{"compound": "indium technetium oxide InTc3O12", "space_group": "R3c, No. 161", "method": "DFT-r2SCAN", "magnitude of the Tc quadrupole coupling constant [MHz]": 9.14, "highest NQR transition frequency for Tc [MHz]": 1.51}